DFT results

* elementary step CHCCHCHC* + * → CCHCHC* + CH* on Ru(10-11): rev-vdW-DF2 C-C distance in the transition state (breaking bond) 1.89 Å, magnitude of the transition state's imaginary frequency (rigid slab) 393 cm-1, net Bader charge on the adsorbate in the transition state -1.33 e, zero-point correction to the forward barrier -0.06 eV